Calculated properties

When a titanium-on-zinc substitution in MgZn$_{3}$Se$_{4}$ [#215] (atomically ordered alloy) is calculated with DFT-r2SCAN, the Bader charge of the Ti atom in charge state +2 is 1.74 e, the Bader charge of the Ti atom in charge state +1 is 1.61 e and the Bader charge of the Ti atom in charge state 0 is 1.35 e.